Compound	Symmetry	Case	Method	Remark	Result
interstitial Ir in amorphous Zr2Al2O7	-	mean over cells' lowest sites	r2SCAN+rVV10 on r2SCAN geometries	not checked against measurements; a learned potential made the glass	(+3/+1) transition level above the valence band 1.53 eV; (+1/-1) transition level above the valence band 2.89 eV
rutile TiO2	P42/mnm, No. 136	Fe_Ti center, net spin 3 μB at charge +1 and 4 μB at charge 0	DD-r2SCAN	one charge is never the lowest (negative U); the spin is unsure; depends on the cell's size; the host itself traps this carrier about as well	(+1/0) donor level above the valence band 0.50 eV; (+1/0) donor level below the conduction band 2.98 eV
vanadium on Ti's site in free-standing monolayer TiS3	-	-	r2SCAN+rVV10 + SOC	such values missed their lab check	(0/-1) acceptor level above the valence band 1.30 eV; (0/-1) acceptor level below the conduction band -0.78 eV; CTL (0/-1) w.r.t. vacuum -4.29 eV
interstitial Ca in borosilicate glass at 4 B : 15 Si	-	mean over cells' lowest sites	PBEsol on r2SCAN geometries	not checked against measurements; the glass is a bond-switching model	(+2/0) transition level above the valence band 3.07 eV
ordered Ga0.25Al0.75P	P-43m, No. 215	Si_i center, an ordered alloy	G0W0@r2SCAN + r2SCAN relaxation energies	a lower state may be missing; not converged with the cell's size; not checked against measurements	(+2/0) transition level above the valence band 1.36 eV
rutile SnO2	P42/mnm	F on O's site next to Ga on Sn's site, in its lowest form at each charge	DD-r2SCAN	not checked against measurements	(+1/0) donor level above the valence band 1.01 eV; pressure coefficient of ε(+1/0) − E_V -8 meV/GPa; pressure coefficient of the (+1/0) transition level relative to the conduction band, as depth below the CBM 62 meV/GPa
Zn2SnO4	P4122, No. 91	Zr_Zn center, on the 4a site with 6 O neighbours at a mean 2.13 Å	HSE06 + a hydrogenic model with r2SCAN's band mass	less sure for a partly filled d or f shell; the host's gap may be too narrow	(+2/+1) double donor level above the valence band 3.20 eV; (+2/+1) double donor level below the conduction band 0.11 eV; (+1/0) donor level above the valence band 3.28 eV; (+1/0) donor level below the conduction band 0.03 eV
cubic SrTiO3	-	Gd_Sr center	HSE06 + a hydrogenic model with r2SCAN's band mass	the host's gap is unsure; this method missed its lab check; 4f levels left out	(+1/0) donor level above the valence band 3.33 eV; (+1/0) donor level below the conduction band 0.00 eV
AlN	-	Y_Al–Zr_Al pair, in its lowest form at each charge	r2SCAN meta-GGA	its two charges lie on unlike sites or axes; not checked against measurements	(0/-1) acceptor level above the valence band 4.31 eV; pressure coefficient of ε(0/-1) − E_V 7 meV/GPa; pressure coefficient of the (0/-1) transition level relative to the conduction band, as depth below the CBM 35 meV/GPa
Si_Sn in free-standing monolayer SnO	-	-	r2SCAN+rVV10	the same atoms are lower as another defect; an unsure charge correction; such values missed their lab check	(-1/-2) double acceptor level above the valence band 3.55 eV; (-1/-2) double acceptor level below the conduction band -0.13 eV; CTL (-1/-2) w.r.t. vacuum -2.30 eV
Si_W–V_S complex in free-standing monolayer 2H-WS2	-	-	r2SCAN+rVV10 + SOC	such values missed their lab check	(+1/0) donor level above the valence band -0.08 eV; (+1/0) donor level below the conduction band 1.79 eV; CTL (+1/0) w.r.t. vacuum -5.80 eV; (0/-1) acceptor level above the valence band 1.18 eV; (0/-1) acceptor level below the conduction band 0.54 eV; CTL (0/-1) w.r.t. vacuum -4.55 eV
interstitial Ag in OSG (SiCOH) (a quarter of bridging linkages CH2)	-	mean over cells' lowest sites	DD-PBE0 on r2SCAN geometries	not checked against measurements; the glass is a bond-switching model	(+1/0) donor level above the valence band 5.15 eV; (0/-1) acceptor level above the valence band 5.67 eV
Pb2ZrTiO6	R3m, No. 160	Ag_Pb center, on the 3a site with 9 O neighbours at a mean 2.77 Å	DD-RSH-CAM	less sure for a partly filled d or f shell; a charge may not be stable; this method missed its lab check	(+1/-1) transition level above the valence band 0.74 eV; (+1/-1) transition level below the conduction band 3.68 eV; (-1/-2) double acceptor level above the valence band 3.34 eV; (-1/-2) double acceptor level below the conduction band 1.08 eV
m-ZrO2	-	Sb_Zr center, net spin 0 μB at charge +1 and 1 μB at charge 0	r2SCAN meta-GGA	one charge is never the lowest (negative U); this method missed its lab check	(+1/0) donor level above the valence band 2.77 eV; (+1/0) donor level below the conduction band 1.38 eV
ordered Ga0.875Al0.125As	F-43m, No. 216	O_As center, an ordered alloy, on the 16e site with 1 Al + 3 Ga neighbours at a mean 2.45 Å	r2SCAN with HSE06 band edges	spin-orbit coupling matters here, and is left out; this method missed its lab check	(+1/-1) transition level above the valence band 0.89 eV; (+1/-1) transition level below the conduction band 0.59 eV
YAG (Y3Al5O12)	-	Sr_Al center, on the 16a site with 6 O neighbours at a mean 1.92 Å	HSE06 hybrid DFT	the host's gap may be too narrow; not checked against measurements	(+1/-1) transition level above the valence band 0.88 eV; (+1/-1) transition level below the conduction band 5.40 eV
rhombohedral perovskite LaAlO3	-	vanadium on the Al site, in its lowest form at each charge	HSE06 hybrid DFT	not checked against measurements	(+1/0) donor level above the valence band 2.74 eV
ordered Mg0.5Zn0.5Se	P-4m2, No. 115	Cu_i center, an ordered alloy	DD-RSH-CAM	a lower state may be missing; less sure for a partly filled d or f shell; a charge may not be stable; this method missed its lab check	(+1/-1) transition level above the valence band 3.70 eV; (+1/-1) transition level below the conduction band 0.05 eV
ordered Hf0.5Zr0.5O2	P-1, No. 2	Pd_Hf center, an ordered alloy	DD-RSH-CAM	less sure for a partly filled d or f shell	(-3/-4) transition level above the valence band 6.13 eV; (-3/-4) transition level below the conduction band 0.40 eV
GaAs	-	Ga_As–N_As pair, in its lowest form at each charge	HSE06 hybrid DFT	the spin is unsure	(0/-1) acceptor level above the valence band 0.51 eV; pressure coefficient of ε(0/-1) − E_V -3 meV/GPa; pressure coefficient of the (0/-1) transition level relative to the conduction band, as depth below the CBM 121 meV/GPa
YAl3N4	Cm	Se on N's site, an ordered alloy, on the 2a site with 4 Al neighbours at a mean 2.02 Å	DD-RSH-CAM	a less sure level; may be too shallow; this method missed its lab check	(+1/0) donor level above the valence band 3.91 eV; (+1/0) donor level below the conduction band 0.35 eV
α-BeO	-	B_Be–F_O pair, in its lowest form at each charge	r2SCAN meta-GGA	not checked against measurements	(0/-1) acceptor level above the valence band 6.77 eV; pressure coefficient of ε(0/-1) − E_V 34 meV/GPa; pressure coefficient of the (0/-1) transition level relative to the conduction band, as depth below the CBM 16 meV/GPa
β-Si3N4	-	Va_N–H_i pair, on the N site with 3 Si neighbours at a mean 1.73 Å, net spin 0 μB at charge 0 and 1 μB at charge -1, in a metastable form at charge -1	r2SCAN meta-GGA	one charge is never the lowest (negative U); this method missed its lab check	(0/-1) acceptor level above the valence band 4.15 eV; (0/-1) acceptor level below the conduction band 0.84 eV
an adatom of Cs on free-standing monolayer h-BN	-	-	r2SCAN+rVV10	the electrons may not be bound; such values missed their lab check	(+1/0) donor level above the valence band 3.06 eV; CTL (+1/0) w.r.t. vacuum -2.98 eV